Computed values

| Crystal | Space group | Case | Theory | Average B–N bond length over 4 bonds to the defect B [Å] | Average Li–N bond length over 3 bonds to the defect Li [Å] |
|---|---|---|---|---|---|
| wurtzite GaN | P63mc | B on Ga's site next to Li on Ga's site, charge -1, C1 symmetry | HSE06 at r2SCAN's lattice | 1.641 | 1.964 |